Na6Ho8O12(O2)3 (P21/c) was studied in r2SCAN0, of the electrons alone, at long wavelengths, where its refractive index equals 1.754 and its birefringence equals 0.065. Cu3Li2Na3O12Ti4 (C2/m, No. 12) was studied in r2SCANh, of the electrons alone, at long wavelengths, where its refractive index equals 2.229 and its birefringence equals 0.330.